Computed values

Calculations on Au2Cu2SnIn (I4mm) with DFT-PBEsol yield a N(E) within ~0.2 eV of E_F of 0.285 states/eV per atom.

With DFT (LDA), we obtain for Ta₂CN (P3m1) (under biaxial strain of -1% in the (0001) plane) a N(E) within ~0.2 eV of E_F of 0.593 states/eV per atom and a mean magnitude of the group velocity on the Fermi surface of 3.532 10⁵ m/s.